1. Mg$_3$SSe$_2$ (10$\bar{1}$0) (P$\bar{3}$m1), 13.1 Å film: DFT-PBEsol surface energy 1.1 J/m2
2. PdPtGe$_2$ (010) (Pmn2$_1$), 11.6 Å film: PET-OMat-S (machine-learned potential) surface energy 1.2 J/m2